Calculated properties

Within r2SCAN+rVV10, (tert-butyl)(dimethylamino)dimethylsilane adsorbed on methylated amorphous SiO2 (a model of SiOCH), with 2.8 Si-CH3 and 1.4 OH per nm² (1.45 nm² cell) (remark: not checked against measurements; one patch of a glass that a learned potential made; the slab may have a lower form) is found to have a molecular adsorption energy (negative if bound) of -0.86 eV.
Within optB88-vdW//r2SCAN+rVV10, tricarbonyl(1,3-cyclohexadiene)ruthenium adsorbed on a full inhibitor layer of bis(dimethylamino)dimethylsilane (bound by SiMe2(NMe2)2 → SiC6H17N2* + ½ H2; 1.9 per nm²) on pristine Ru(0001) (in-plane cell area 1.57 nm²) (remark: not checked against measurements; it binds more strongly between the inhibitors) is found to have a molecular adsorption energy (negative if bound) of -0.72 eV.
Within optB88-vdW//r2SCAN+rVV10, MoO2Br2 adsorbed on amorphous Si3N4 with 4.3 NH2 and 4.3 NH per nm² (1.16 nm² cell) (remark: not checked against measurements; one patch of a glass that a learned potential made; the slab has a lower form) is found to have a molecular adsorption energy (negative if bound) of -1.52 eV.
Within r2SCAN+rVV10, MoCl5 adsorbed on a full inhibitor layer of trimethoxy(phenyl)silane (bound by SiPh(OMe)3 → SiC9H13O3* + ½ H2; 1.3 per nm²) on pristine W(110) (in-plane cell area 1.48 nm²) (remark: not checked against measurements) is found to have a molecular adsorption energy (negative if bound) of -3.80 eV.
Within rev-vdW-DF2//r2SCAN+rVV10, tricarbonyl(cycloheptatriene)molybdenum adsorbed on a full inhibitor layer of butylphosphonic acid (bound by BuPO3H2 → PC4H10O3* + ½ H2; 5.6 per nm²), less one molecule per cell, on bare TiN(100) slab (in-plane cell area 1.78 nm²) (remark: not checked against measurements; its electronic state is in doubt) is found to have a molecular adsorption energy (negative if bound) of -0.48 eV.
Within rev-vdW-DF2//r2SCAN+rVV10, (benzene)(1,3-cyclohexadiene)ruthenium adsorbed on OH-terminated amorphous HfO2 (6.7 OH nm⁻²) (in-plane cell area 1.19 nm²) (remark: not checked against measurements; one patch of a glass that a learned potential made) is found to have a molecular adsorption energy (negative if bound) of -1.01 eV.
Bis(diethylamino)silane adsorbed on a full inhibitor layer of aniline (bound by aniline → C6H6N* + ½ H2; 2.6 per nm²), less one molecule per cell, on pristine Mo(110) (in-plane cell area 1.54 nm²) was studied in r2SCAN+rVV10 (remark: not checked against measurements), where its molecular adsorption energy (negative if bound) equals -3.00 eV.
Within rev-vdW-DF2//r2SCAN+rVV10, H2 adsorbed on amorphous Al2O3 with 7.2 OH per nm², carrying the product of O-H* + Mo(NMe2)4 → O-Mo(NMe2)3* + HNMe2 (1.11 nm² cell) (remark: not checked against measurements; a structure isn't fully relaxed; its electronic state is in doubt; one patch of a glass that a learned potential made; the precursor's own reaction is doubtful; the slab has a lower form) is found to have a molecular adsorption energy (negative if bound) of 0.03 eV.